With LAK on r²SCAN geometries, we obtain for an O atom (bonded to 1 Ga and 2 Zn; 3.08 Å from the defect) at an O vacancy holding one H (charge -1; as H on metal; the missing O was bonded to 3 In; nearest metals In at 1.9 Å, In at 1.9 Å, In at 2.0 Å, Zn at 2.9 Å and Ga at 3.5 Å) in amorphous InGaZnO4 generated with a cooling rate of 3 K/ps (remark: such values missed their lab check; a learned potential made the glass; metals trap two of the electrons, and in HSE06 such forms are almost never as stable as charge +1; includes a lasting rearrangement of the glass) a NQCC C_Q for ¹⁷O of 4.66 MHz.